Simulation summary

cluster of 3 Co atoms on the bare monoclinic WO$_{3}$(001) surface, energetically best arrangement flat on the substrate by r2SCAN+rVV10 (remark: may include a change of the surface itself) => shortest Co-Co distance in the cluster 2.19 Å, shortest interatomic distance to O in the surface 1.93 Å, Σq_Bader over the cluster atoms 1.70 e, cluster-projected net spin moment, Hirshfeld scheme 6.8 μB, E$_{adh}$, frozen free-cluster reference (positive = bound) 6.72 eV